First-principles data

SiO2/4H-SiC(11-20) interface with one nearby Si atom replaced by C, 3-C, 1-O bonded site in 4H-SiC, 0.9 Å from interface 1 by HISS (remark: one site in one model; the same calculation in HSE06 missed its lab check) -> Et − Ev (+1/0), 4H-SiC 0.07 eV, Et − Ev (0/-1), 4H-SiC 3.49 eV
interstitial C near the interface of Al2O3 on 4H-SiC(0001), 1.1 Å into the amorphous Al2O3 from interface 1, the Si face, (0001), of 4H-SiC against Al2O3, bonded to 1 Al + 2 O at charge +2, bonded to 3 Al + 1 O at charge -2 by HISS (remark: one site in one model; includes a wider rearrangement of the stack; the same calculation in HSE06 missed its lab check) -> Et − Ev (+2/+1), 4H-SiC 1.72 eV, Et − Ev (+1/0), 4H-SiC 1.74 eV